Simulation summary

r²SCAN run on amorphous oxide with a metal composition of In:Ga:Zn = 2:1:1, In atom (bonded to 4 O at 1.99 to 2.09 Å), defect-free, melt-quenched sample 5 (remark: such values missed their lab check, which had only other elements; a learned potential made the glass) finished: indium-115 quadrupolar coupling C_Q = -207 MHz, EFG asymmetry parameter η = 0.67
PBEsol run on diamond (carbon), iodine at a substitutional site, q = +1 (remark: from a small supercell, whose images affect the defect strongly) finished: shortest I–C distance around I (×3) = 1.93 Å, 4th shortest I–C interatomic distance = 1.97 Å
ωB97M-V//r2SCAN+rVV10 run on bare monoclinic ZrO2(-111), reaction Zr* + SnCl4(g) → [1 Sn in Zr's place]* + ZrCl4(g) at a top Zr atom (originally bonded to 6 O), 1.33 nm² cell (remark: not checked against measurements) finished: ΔE_conv = 2.07 eV
PBEsol ΔSCF on HSE06+D3(BJ) geometries run on a-SiO2 on monolayer MoS2, mean line of the regular O atoms inside the amorphous SiO2 in a stack (remark: one small model of the interface) finished: core-level O 1s binding energy (from the valence band maximum of monolayer MoS2, calibrated to one measured line) = 531.82 eV